DFT results

- calcite-type SrCO₃, substitutional Cd impurity at the Sr site, 1-in-8 replacement: GGA-PBEsol substitution energy E_sub 4.78 eV